DFT results

crystal	symmetry	case	functional	remark	result
Cu3Au-type VIr3	-	vanadium-site In, 1 in 8	DFT-r2SCAN	-	lattice constant a 3.827 Å; mean distance from the doped site to its 12 nearest neighbours 2.782 Å; change in volume per atom 1.391 %
Pt5Ag3	No. 38	-	DFT-HSE06	-	density of states within about 0.4 eV of the Fermi level 0.550 states/eV per atom
Zr2TaNbSe4Te4	No. 12	-	BEEF-vdW	-	calculated band gap 0.00 eV
Ti5Se4	No. 87	Ti-site Na (7-fold site), 20% Na	DFT-HSE06	doubtful: this method may have relaxed the cell to another structure than the given one	density of states within about 0.4 eV of the Fermi level 0.465 states/eV per atom
FeCo7Ni4	No. 8	Ni-site Cu (next to 3 Co, 2 Fe and 7 Ni), 1 in 12	DFT-PBEsol	-	substitution energy 0.33 eV
cubic perovskite BaMoO3	No. 221	Mo-site Si, 1 in 8	DFT-r2SCAN	doubtful	substitution energy -0.47 eV
MoAl	No. 227	(1 1 0) surface plane, 8.7 Å film	DFT-r2SCAN	-	mean distance to the nearest neighbour 2.605 Å; distance between the film's outermost nuclei 6.746 Å; shortest distance between two atoms 2.578 Å
PtAgCu2	No. 123	(1 1 0) surface plane, 5.9 Å film	DFT-HSE06	doubtful: it includes the strain energy of another functional's geometry	surface energy 1.43 J/m²
Pt4Sn	No. 87	(1 0 0) surface plane, 9.4 Å film	DFT-PBEsol	-	surface energy 1.62 J/m²
Pd2Au5Ag	Pbam	Cu substituting for Ag, 1 in 4	DFT-PBEsol	-	substitution energy 0.09 eV
La3Ti4O12	No. 38	neutral antisite Ti on the La sublattice (site 2 of 3), 38-atom cell	DFT-r2SCAN	-	mean outward shift of the defect site's first shell of neighbours -0.059 Å; largest shift of a host atom 0.487 Å
Y3Zr2N4	No. 164	neutral Y monovacancy (6-fold site), 36-atom cell	DFT-HSE06	-	density of states within about 0.4 eV of the Fermi level 0.369 states/eV per atom
AgAuS	No. 11	neutral S monovacancy, 36-atom cell	rVV10	-	mean outward shift of the defect site's first shell of neighbours -0.232 Å; largest shift of a host atom 0.281 Å
CdZnGeO4	No. 63	neutral O monovacancy (4-fold site), 28-atom cell	DFT-r2SCAN	doubtful: the result may have an error that comes from the set-up or the analysis	mean outward shift of the defect site's first shell of neighbours -0.305 Å
MgCu2Se2	No. 166	-	DFT-PBEsol	-	volume 17.6 Å³ per atom
CuZnAs	No. 186	(11-20) surface plane, 4.1 Å film	DFT-PBEsol	-	ionization energy 5.68 eV
ZrRhGe	No. 62	-	DFT-r2SCAN	-	density of states within about 0.4 eV of the Fermi level 0.605 states/eV per atom
La2Au	No. 62	Au-site Ni, 1 in 8	DFT-HSE06	-	density of states within about 0.4 eV of the Fermi level 0.753 states/eV per atom
HgAl2SeTe3	P1	-	DFT-r2SCAN	-	calculated widest gap near the Fermi level 1.550 eV; calculated gap between filled and empty levels 1.550 eV
HfTiMoCu	No. 99	-	r2SCAN+SOC	-	density of states within about 0.2 eV of the Fermi level 0.879 states/eV per atom; mean Fermi velocity 3.581 10⁵ m/s
TaGe2	P6222	Na substituting for Ta, 16.7% Na	DFT (LDA)	-	density of states within about 0.4 eV of the Fermi level 0.356 states/eV per atom
TaCuZn2	P4mm	(110) surface, 5.9 Å film	vdW-DF-cx	-	surface energy 2.39 J/m²
Hf2CuSi4	No. 63	(0 0 1) surface plane, 9.1 Å film	PET-OMAD-S (machine-learned potential)	-	surface energy 1.92 J/m²
ordered Sn0.75Ge0.25Se	No. 6	-	rVV10	-	calculated widest gap near the Fermi level 0.557 eV; calculated gap between filled and empty levels 0.557 eV